At the PBEsol level, Na_{Sr} in trigonal Pd2LaSrAs2 (P-3m1, trigonal) (1 out of 4) shows a ΔE_sub of 2.00 eV.